First-principles data

According to r²SCAN, PtCu₆Au₃ (#11) has a Pt 5d PDOS at E_F (states/eV/Pt atom) of 0.38, a Cu 3d PDOS at E_F (states/eV/Cu atom) of 0.11 and an Au 5d PDOS at E_F (states/eV/Au atom) of 0.065. According to r²SCAN, the 99Ru Mössbauer spectrum of Ca₂RuN₂ (#12) has an isomer shift at Ru nuclei with respect to a metallic Ru absorber of 0.02 mm/s, a Ru quadrupole coupling constant of -1.16 mm/s, an EFG V_zz (Ru) of -14.9 ×10²¹ V/m² and a (V_xx − V_yy)/V_zz at the Ru site of 0.36. At the r²SCAN shifted to the HSE06 gap+SOC level, Ag2PbSnBr6 (R-3) shows a calculated absorption onset energy minus bandgap of 0.07 eV, a photon energy at which the direct absorption coefficient reaches 10 μm⁻¹ of 2.69 eV, a direct contribution to the absorption coefficient at 589 nm of 0.00 per μm and a limiting efficiency of a 0.5-micrometre-thick solar cell based on the direct absorption spectrum of 16.4 %. According to r²SCAN, Mg3Pd2PtGa3 (P-62m) has an E_f of -0.62 eV per atom.